{"compound": "LiTaO2", "space_group": "P63/mmc", "method": "r²SCAN", "cell volume per atom [Å³ per atom]": 9}
{"compound": "FeRuGe3", "space_group": "P-4c2", "system": "(112) surface", "method": "PET-MAD, on structures that it relaxed and DFT didn't", "remark": "on (112), next to Fe and Ru", "MLIP energy of adjacent coadsorbed H2 fragments (MLIP-relaxed structures) [eV]": -0.67}
{"compound": "rhombohedral AgCuReCl6", "space_group": "R3, no. 146", "method": "r²SCAN+rVV10", "formation enthalpy [eV atom⁻¹]": -0.8}
{"compound": "hexagonal Rb2Na", "space_group": "P63/mmc, no. 194", "system": "(10-12) surface", "method": "r²SCAN+rVV10", "workfunction [eV]": 2.2}